Computed values

r²SCAN run on V_O with 2 added F near the a-HfO2/a-InGaZnO4 interface, 2.0 Å into the amorphous InGaZnO4 from interface 2 (remark: one site in one model; shallow levels aren't counted; the defect moves or rebonds away from this site) finished: stable charge state q at EF = EV (amorphous InGaZnO4) = 2 e, stable charge q with the Fermi energy at the amorphous InGaZnO4 conduction-band edge = 0.00 e